Calculated properties

## substitutional Mn atom in the top layer of Ru(10-11)
rev-vdW-DF2 results
height of Mn relative to the top atomic plane of the clean surface: 0.08 angstrom
distance of Mn from the ideal lattice position: 0.11 angstrom
shortest Mn–Ru distance: 2.64 angstrom
QTAIM charge of Mn: 0.52 e
ΔM_slab: 2.8 Bohr magnetons
greatest distance moved by a host atom: 0.03 angstrom